DFT results

BeCa2P2 (#72) | r²SCAN+rVV10 | volume: 19.9 Å³ per atom
KW19N30 (P-62m) | r2SCAN | calculated band gap: 0.00 eV
AgInSi2O6 (C2/c), (11-1) surface | r2SCAN | ionization potential: 6.18 eV
GaGe4Ni2Y4 (#12) | r2SCAN | shear modulus: 60 GPa | Young's modulus: 148 GPa
Al2LiSbTe2(0 0 1) surface (#119) | HSE06, as a correction to r²SCAN+rVV10 | ionisation energy by HSE06: 4.18 eV | electron affinity by HSE06 at the most stable face: 2.14 eV
Bi2Sr9Te6 (#63), neutral v(Te) | r²SCAN+rVV10 | change of the net moment by a vacancy: 0.00 μB
F5HfIn (#63) | HSEsol | net magnetic moment: 0.00 μB per atom
NaNbS2(0001) surface (#194), another cut | r2SCAN (remark: may be polar) | surface energy: 1.15 J/m²
LaSe3Y (#70) | r²SCAN+rVV10 | binding energy of a hydrogen-like donor: 42.1 meV | orbital radius of a hydrogen-like donor: 10.8 Å | static permittivity that screens a point charge: 15.8
BiGdO3 (#84) | r2SCAN | formation energy: -2.49 eV per atom
Ga8PbS16Sr3 (#70) | r2SCAN | calculated band gap: 3.33 eV
CoCuLa2O6 (#14) | r2SCAN | density: 7.16 g/cm³ | energy above competing phases: -7 meV/atom | cohesive energy: 5.76 eV/atom
InO14Pt4Sc3 (#166) | r2SCAN | formation energy: -1.93 eV per atom
TaVCo (Amm2) | r2SCAN | volume: 13.8 Å³ per atom
Ir3MoOs (#12), no spin | r2SCAN | formation energy: -0.26 eV per atom
Al3VZr2(11-23) surface (#166) | r2SCAN | surface energy: 1.94 J/m²
C5Hg6Zr6 (#187) | r2SCAN | density: 10.00 g/cm³ | energy above competing phases: 6 meV/atom | cohesive energy: 5.05 eV/atom | states at Fermi level: 0.16 per eV per atom
pyrochlore O7Ti2Y2(1 0 0) surface | r2SCAN | surface energy: 1.76 J/m²
Cu16LiO32Y7 (#3) | HSE06 | density: 5.93 g/cm³
NaBaHfSbO6 (P42/nnm) | HSE06 | volume: 13.3 Å³ per atom
Ge15IrO48SbSn7 (#1) | r²SCANh | calculated band gap with spin-orbit coupling: 1.45 eV | density: 5.24 g/cm³ | energy above competing phases: 100 meV/atom
Cs2PtI6 (Fm-3m), (110) surface | r2SCAN | surface energy: 0.11 J/m²
Ir2P2Sr(20-21) surface (#154) | r2SCAN (remark: may be polar) | surface energy: 1.27 J/m²
B4MoY (#55) | HSE06 | calculated least direct gap: 0.64 eV | calculated band gap with spin-orbit coupling: 0.52 eV [measured: band gap = 0.28 eV (resistivity vs temperature)]